DFT results

orthorhombic manganese iron chloride Mn₂FeCl₆ [No. 58] was studied in r²SCAN, where its V/N equals 21.6 A^3/atom.